Simulation summary

Formula & Space group & Case & Theory & Remark & Result & expt. \\
\hline
I41/amd TiO2(112) on I4/mmm BaO2(001) & - & - & r2SCAN+rVV10 with HSE06 band edges & - & valence offset (film less substrate) -2.42 eV; conduction offset (film less substrate) -2.69 eV & - \\
Ni$_3$Be$_2$ZnGe & No. 63 & - & r2SCAN & - & net moment 0.0 μB/atom & - \\
CdZnOS & No. 29 & - & derived from HSE06 and from an estimate of the branch point (r2SCAN) & - & shifted height of the branch point above the conduction-band bottom -0.10 eV & - \\
film of Fm-3m Au(111) on P2$_1$2$_1$2$_1$ GeF$_2$(101) & - & - & r2SCAN+rVV10 & - & shortest distance across 2.50 Å; interface dipole 0.651 eV & - \\
Fm-3m HfO$_2$(110)/Pca2$_1$ ZrO$_2$(110) heterojunction & - & - & r2SCAN+rVV10 with HSE06 band edges & - & valence offset (film less substrate) 0.514 eV; conduction offset (film less substrate) 0.445 eV & - \\
ScRh$_4$Si$_2$ & No. 62 & (102) facet & r2SCAN & - & work function 3.9 eV & - \\
Pb/Si(110) Schottky contact & - & - & r2SCAN with HSE06 band edges & - & electron barrier 0.713 eV; hole barrier 0.406 eV & Pb on Si: Schottky barrier for electrons = 0.72 eV (single crystal, (111) face, clean cleaved surface, C-V), Schottky barrier for holes = 0.55 eV (300 K) \\
P21/m MoTe2(001) on Fm-3m LiCl(100) & - & - & r2SCAN+rVV10 with HSE06 band edges & this method failed a lab check: a barrier's change between two metals on one substrate & electron barrier 4.74 eV; hole barrier 3.15 eV & - \\